Simulation summary

HISS gives the In–vacancy pair in germanium (net magnetization 1 μB (q = -2), 0 μB (q = -3)) (remark: it has rearranged away from the named sites) an offset ΔQ of the potential energy curve minima for charge states -2 and -3 of 0.85 amu^½ Å and a maximum atomic displacement between charge states -2 and -3 of 0.03 Å.
r²SCAN gives a N-site vacancy in c-boron nitride (net magnetization 0 μB (q = +3), 1 μB (q = +2)) (remark: one charge would lose its carrier to a band) an offset ΔQ of the potential energy curve minima for charge states +3 and +2 of 0.86 amu^½ Å and a maximum atomic displacement between charge states +3 and +2 of 0.12 Å.
r²SCAN predicts that As on Si's site next to Sc on Si's site in 4H-SiC [P63mc] (on the hexagonal site of Si and the quasi-cubic site of Si, net spin 1 μB at charge +1 and 0 μB at charge 0) (remark: one charge would lose its carrier to a band) has an offset ΔQ of the potential energy curve minima for charge states +1 and 0 of 0.96 amu^½ Å and a maximum atomic displacement between charge states +1 and 0 of 0.11 Å.
HSE06 predicts that interstitial H in the Al2O3/Ge(001) interface region (0.2 Å into the Ge from interface 1, the upper (001) face of Ge against Al2O3, bonded to 1 O at charge +1, bonded to 1 Ge at charge -1) (remark: one site in one model; one charge is only metastable; not converged with the cell's size; its depth differs with its charge; this method missed its lab check; includes rebonding) has a total mass-weighted displacement, +1/0 of 13.0 amu^½ Å.
r²SCAN gives Mo on Cd's site in zinc-blende CdTe [F-43m] (net spin 2 μB at charge +2 and 3 μB at charge +1) an offset ΔQ of the potential energy curve minima for charge states +2 and +1 of 6.18 amu^½ Å and a maximum atomic displacement between charge states +2 and +1 of 0.23 Å.
DD-r²SCAN gives a substitutional Os impurity at the Ti site in rutile (titania) (net magnetization 1 μB (q = +3), 2 μB (q = +2)) (remark: depends on the cell's size) an offset ΔQ of the potential energy curve minima for charge states +3 and +2 of 1.50 amu^½ Å and a maximum atomic displacement between charge states +3 and +2 of 0.07 Å.
HISS predicts that a substitutional Zr impurity at the Al site in corundum (aluminum oxide) (net magnetization 1 μB (q = 0), 2 μB (q = -1)) has an offset ΔQ of the potential energy curve minima for charge states 0 and -1 of 1.21 amu^½ Å and a maximum atomic displacement between charge states 0 and -1 of 0.09 Å.
HSE06 predicts that N on O's site near the interface of amorphous HfO2 on amorphous InGa3Zn2O8 (0.6 Å into the amorphous InGa3Zn2O8 from interface 1, at a site bonded to 1 Ga + 1 Hf + 1 Zn) (remark: one site in one model; the glass itself may hold the carrier; includes a wider rearrangement of the stack; not converged with the cell's size; an unsure charge correction; this method missed its lab check; includes rebonding) has a total mass-weighted displacement, +5/+3 of 29.6 amu^½ Å.